1. low-density a-InGaZnO4 (ρ = 5.53 g/cm³), O atom (bonded to 1 In, 1 Ga and 2 Zn at 1.90 to 2.12 Å), pristine, quenched model 7: r²SCAN (remark: such values missed their lab check; a learned potential made the glass) ¹⁷O quadrupolar coupling constant C_Q -1.65 MHz, η (EFG) 0.53